* CuCoIn2Se5 (space group P21/c): r2SCAN+rVV10 (remark: the magnetic order is undecided) net magnetization 0.00 μB/atom
* HfScYSe5 (space group Cmc21, orthorhombic): r2SCAN+rVV10 net magnetization 0.00 μB/atom
* ZrIn2SrN4 (space group P-3m1, trigonal): r2SCAN net magnetization 0.00 μB/atom
* Al10Cd3Cu2Fe9Mg4 (space group Pmmm, orthorhombic): r2SCAN+rVV10 net magnetization 0.00 μB/atom